Relaxed structures from a DFT study of the reaction O-SiH3* + H2O → O-SiH2(OH)* + H2 (co-reactant's ligand exchange; following O-H* + SiH3(NiPr2) → O-SiH3* + HNiPr2; the grafted Si is bonded to one O of the surface) on hydroxylated α-Al2O3(0001), with 15.3 bridging OH per nm²

They can include metastable forms, forms that only their symmetry keeps from distorting, and reference structures, such as a clean host or a free molecule. Many lattices were held, and may come from another functional. Learned potentials proposed many of the starting structures, and made any amorphous part.

A slab (49 Al, 23 H, 85 O and 1 Si atoms), relaxed in r2SCAN+rVV10 with the first 35 atoms held:
158
Lattice="12.5758 0 0 -6.2879 10.891 0 0 0 22.5" pbc="T T F"
Al 0.001 0 6
Al 8.085 1.556 6
Al 3.594 3.112 6
Al -0.897 4.668 6
Al 7.187 6.224 6
Al 2.696 7.78 6
Al -1.796 9.335 6
O 11.002 0.59 6.137
O 1.299 1.069 6.137
O 3.871 1.453 6.137
O 6.511 2.146 6.137
O 9.383 2.625 6.137
O -0.621 3.009 6.137
O 2.019 3.702 6.137
O 4.892 4.181 6.137
O 7.464 4.565 6.137
O -2.472 5.258 6.137
O 0.401 5.737 6.137
O 2.972 6.121 6.137
O 5.612 6.814 6.137
O -4.091 7.293 6.137
O -1.519 7.677 6.137
O 1.121 8.369 6.137
O 3.994 8.848 6.137
O 6.565 9.233 6.137
O -3.37 9.925 6.137
O -0.498 10.404 6.137
O 2.074 10.788 6.137
Al 5.39 1.038 7.002
Al 0.899 2.594 7.002
Al 8.984 4.149 7.002
Al 4.492 5.705 7.002
Al 0.001 7.261 7.002
Al -4.49 8.817 7.002
Al 3.594 10.373 7.002
Al 2.696 0.52 7.278
Al 10.78 2.074 7.278
Al 6.288 3.631 7.279
Al 1.798 5.187 7.279
Al -2.695 6.742 7.278
Al 5.39 8.299 7.28
Al 0.899 9.855 7.278
O 4.276 0.066 8.278
O 6.788 0.559 8.276
O 9.599 0.933 8.276
O -0.214 1.623 8.277
O 2.297 2.115 8.274
O 5.107 2.487 8.276
O 7.869 3.178 8.279
O 10.38 3.672 8.275
O 0.617 4.046 8.277
O 3.377 4.737 8.282
O 5.889 5.226 8.274
O 8.7 5.6 8.278
O -1.112 6.289 8.281
O 1.398 6.782 8.278
O 4.205 7.153 8.282
O 6.97 7.846 8.278
O -3.093 8.337 8.276
O -0.283 8.709 8.278
O 2.479 9.402 8.278
O 4.991 9.895 8.276
O -4.773 10.267 8.276
Al 0.002 0.001 9.149
Al 8.087 1.555 9.15
Al 3.594 3.11 9.15
Al -0.896 4.665 9.145
Al 7.184 6.221 9.148
Al 2.693 7.781 9.15
Al -1.795 9.334 9.147
Al 5.389 1.038 9.607
Al 0.9 2.595 9.608
Al 8.98 4.15 9.607
Al 4.483 5.705 9.614
Al 0.001 7.26 9.607
Al -4.495 8.819 9.605
Al 3.594 10.374 9.606
O -0.628 3.235 10.447
O 8.363 0.123 10.456
O 11.188 0.479 10.461
O 1.113 0.963 10.46
O 3.87 1.674 10.458
O 6.697 2.032 10.463
O 9.197 2.522 10.463
O 2.209 3.588 10.459
O 4.709 4.073 10.46
O 7.463 4.789 10.461
O -2.286 5.148 10.468
O 0.22 5.64 10.478
O 2.957 6.343 10.482
O 5.798 6.7 10.459
O 8.294 7.187 10.459
O -1.521 7.894 10.465
O 1.307 8.257 10.463
O 3.809 8.739 10.455
O 6.565 9.459 10.457
O -3.184 9.812 10.46
O -0.683 10.295 10.459
Al 2.697 0.517 11.386
Al 10.781 2.076 11.382
Al 6.29 3.627 11.385
Al 1.805 5.173 11.417
Al -2.711 6.739 11.377
Al 5.397 8.301 11.382
Al 0.906 9.853 11.376
Al 12.555 0.024 11.718
Al 8.063 1.575 11.719
Al 3.577 3.126 11.714
Al -0.91 4.681 11.703
Al 7.158 6.241 11.715
Al 2.688 7.795 11.714
Al -1.819 9.357 11.71
O 0.627 4.207 12.538
H -0.615 6.9 12.532
O 4.236 7.326 12.54
O 6.942 0.433 12.602
H 4.819 0.601 12.648
O 9.607 1.108 12.561
O -0.421 1.549 12.615
O 2.446 1.995 12.596
H 0.333 2.165 12.634
O 5.118 2.648 12.559
O 7.661 3.095 12.624
O -2.032 3.566 12.612
O 3.171 4.638 12.617
O 6.039 5.108 12.605
O 8.704 5.771 12.566
O -1.308 6.22 12.632
O 6.767 7.766 12.619
O -2.946 8.222 12.594
H 7.519 8.384 12.641
O -0.277 8.868 12.557
O 2.283 9.322 12.605
O 5.137 9.784 12.594
H 3.041 9.934 12.634
O -4.768 10.434 12.561
O -2.218 10.871 12.622
H 8.416 3.709 12.651
H 3.912 5.266 12.665
O 1.595 6.7 12.698
H 7.334 0.149 13.433
H 2.816 1.733 13.443
H -1.622 3.259 13.427
H 6.43 4.823 13.436
H -2.583 7.97 13.447
H 5.495 9.496 13.438
H 9.774 1.355 13.471
H 5.281 2.899 13.469
H 0.757 4.405 13.474
H 8.843 6.051 13.471
H 4.426 7.469 13.468
H -0.115 9.132 13.465
H -4.604 10.692 13.469
Si 1.499 6.757 14.322
H -0.469 5.794 14.386
H 1.087 8.109 14.776
O 0.374 5.673 14.862
H 2.771 6.402 14.993

A slab (49 Al, 23 H, 85 O and 1 Si atoms), relaxed in r2SCAN+rVV10 with the first 35 atoms held:
158
Lattice="12.5758 0 0 -6.2879 10.891 0 0 0 22.5" pbc="T T F"
Al 0.001 0 6
Al 8.085 1.556 6
Al 3.594 3.112 6
Al -0.897 4.668 6
Al 7.187 6.224 6
Al 2.696 7.78 6
Al -1.796 9.335 6
O 11.002 0.59 6.137
O 1.299 1.069 6.137
O 3.871 1.453 6.137
O 6.511 2.146 6.137
O 9.383 2.625 6.137
O -0.621 3.009 6.137
O 2.019 3.702 6.137
O 4.892 4.181 6.137
O 7.464 4.565 6.137
O -2.472 5.258 6.137
O 0.401 5.737 6.137
O 2.972 6.121 6.137
O 5.612 6.814 6.137
O -4.091 7.293 6.137
O -1.519 7.677 6.137
O 1.121 8.369 6.137
O 3.994 8.848 6.137
O 6.565 9.233 6.137
O -3.37 9.925 6.137
O -0.498 10.404 6.137
O 2.074 10.788 6.137
Al 5.39 1.038 7.002
Al 0.899 2.594 7.002
Al 8.984 4.149 7.002
Al 4.492 5.705 7.002
Al 0.001 7.261 7.002
Al -4.49 8.817 7.002
Al 3.594 10.373 7.002
Al 2.695 0.519 7.278
Al 10.78 2.075 7.279
Al 6.289 3.631 7.278
Al 1.797 5.187 7.28
Al -2.694 6.742 7.278
Al 5.391 8.299 7.28
Al 0.899 9.855 7.278
O 4.277 0.066 8.278
O 6.788 0.559 8.276
O 9.599 0.932 8.277
O -0.214 1.623 8.278
O 2.297 2.116 8.276
O 5.107 2.487 8.276
O 7.869 3.178 8.278
O 10.38 3.671 8.274
O 0.618 4.046 8.279
O 3.376 4.736 8.283
O 5.888 5.226 8.275
O 8.699 5.599 8.276
O -1.111 6.289 8.28
O 1.399 6.782 8.279
O 4.205 7.153 8.282
O 6.97 7.846 8.278
O -3.093 8.337 8.275
O -0.282 8.711 8.277
O 2.478 9.403 8.278
O 4.991 9.895 8.276
O -4.774 10.267 8.276
Al 0.002 0.001 9.149
Al 8.087 1.555 9.15
Al 3.595 3.11 9.146
Al -0.898 4.664 9.15
Al 7.186 6.221 9.148
Al 2.693 7.783 9.149
Al -1.795 9.333 9.147
Al 5.39 1.035 9.605
Al 0.897 2.597 9.61
Al 8.981 4.149 9.606
Al 4.486 5.705 9.611
Al -0.001 7.26 9.609
Al -4.495 8.817 9.605
Al 3.593 10.375 9.607
O 8.361 0.121 10.458
O 11.188 0.48 10.462
O 1.113 0.965 10.462
O 3.869 1.672 10.456
O 6.697 2.031 10.462
O 9.197 2.519 10.461
O -0.625 3.236 10.453
O 2.21 3.589 10.47
O 4.708 4.072 10.461
O 7.461 4.788 10.457
O -2.286 5.145 10.458
O 0.22 5.638 10.474
O 2.96 6.338 10.484
O 5.797 6.7 10.46
O 8.295 7.186 10.457
O -1.522 7.9 10.458
O 1.306 8.256 10.467
O 3.808 8.74 10.455
O 6.564 9.459 10.457
O -3.186 9.812 10.46
O -0.684 10.297 10.461
Al 2.694 0.513 11.383
Al 10.782 2.077 11.384
Al 6.296 3.626 11.382
Al 1.794 5.179 11.406
Al -2.703 6.738 11.377
Al 5.399 8.3 11.383
Al 0.901 9.852 11.381
Al 12.553 0.023 11.719
Al 8.065 1.574 11.718
Al 3.585 3.111 11.704
Al -0.918 4.691 11.717
Al 7.161 6.243 11.717
Al 2.688 7.798 11.713
Al -1.822 9.352 11.71
O 4.237 7.325 12.541
O 6.942 0.437 12.605
H 4.823 0.598 12.64
O 9.607 1.101 12.562
O -0.423 1.546 12.619
O 2.454 2.001 12.607
H 0.33 2.163 12.642
O 5.124 2.643 12.556
O 7.663 3.096 12.62
O -2.043 3.56 12.602
H 8.418 3.711 12.644
O 0.621 4.226 12.553
O 3.209 4.636 12.626
O 6.036 5.107 12.601
H 3.965 5.255 12.621
O 8.701 5.763 12.556
O -1.335 6.215 12.612
H -0.624 6.877 12.619
O 6.769 7.767 12.617
O -2.95 8.223 12.596
H 7.528 8.376 12.642
O -0.282 8.876 12.571
O 2.272 9.318 12.614
O 5.139 9.781 12.598
O -4.768 10.439 12.56
O -2.219 10.873 12.62
O 1.605 6.689 12.69
H 3.028 9.932 12.652
H 7.341 0.156 13.433
H 2.843 1.704 13.435
H -1.655 3.285 13.438
H 6.424 4.828 13.435
H -2.574 7.944 13.435
H 5.511 9.495 13.437
H 9.778 1.354 13.47
H 5.294 2.885 13.467
H 0.779 4.394 13.493
H 8.882 6.006 13.465
H 4.377 7.549 13.463
H -0.168 9.189 13.47
H -4.603 10.685 13.471
H 2.501 4.733 14.271
Si 1.615 6.688 14.322
H 2.707 7.552 14.839
O 1.828 5.144 14.864
H 0.328 7.158 14.885
